Calculated properties

DFT-HSE06 run on HfTeSe, sheet finished: CBM depth below vacuum = 4.82 eV
DFT (LDA) run on MgSSnTe(11-20) (R3m), 14.2 Å film finished: CBM depth below vacuum = 3.82 eV
DFT (LDA) run on rock-salt CsF(110), 6.3 Å film finished: CBM depth below vacuum = 1.25 eV
RPBE run on wurtzite AsIn(10-10), 3.8 Å film finished: CBM depth below vacuum = 3.65 eV [experiment: AsIn (phase not stated): electron affinity 4.9 eV (vacuum-cleaved surface)]
DFT (LDA) run on CGePbSi(11-20) (P3m1), 7.6 Å film finished: CBM depth below vacuum = 4.66 eV
RPBE run on wurtzite BP(11-20) (P63mc), 9.5 Å film finished: CBM depth below vacuum = 4.23 eV
HSE06@PBE run on MgSe2Sr(110) (P4/mmm), 8.9 Å film finished: CBM depth below vacuum = 3.29 eV
DFT-r2SCAN run on cubic BH4Rb(001) (F-43m), 17.4 Å film finished: CBM depth below vacuum = 0.49 eV
DFT-PBEsol run on MgCdSe2 (I-42d), (110) surface, 6.4 Å film finished: CBM depth below vacuum = 3.82 eV
DFT-PBE run on ordered HfSe1.5S0.5, ultrathin sheet finished: CBM depth below vacuum = 5.03 eV
HSE06@PBE run on wulfenite (PbMoO4) (I41/a), (001) surface, 9.0 Å film finished: CBM depth below vacuum = 3.87 eV
DFT-PBE run on ferroelectric LiNbO3(11-20) (R3c), 7.7 Å film finished: CBM depth below vacuum = 4.29 eV [experiment: LiNbO3 (R3c): electron affinity 1.5 eV]
DFT-PBE run on rock-salt BaSe(001), 6.7 Å film finished: CBM depth below vacuum = 2.06 eV [experiment: BaSe (cubic, Fm-3m): electron affinity 0.95 eV (298 K)]
DFT-PBE run on Rb2CdCl4 (I4/mmm), (100) surface, 7.8 Å film finished: CBM depth below vacuum = 2.84 eV
r2SCAN+D3(BJ) run on As2PbSi (R3m), ultrathin sheet, 1 layer (remark: doubtful) finished: CBM depth below vacuum = 3.42 eV
HSE06@PBE run on ordered InSe0.75S0.25, In-site Cd (Cd_In) (site 4 of 4) in a sheet, 6.25% Cd finished: CBM depth below vacuum = 5.61 eV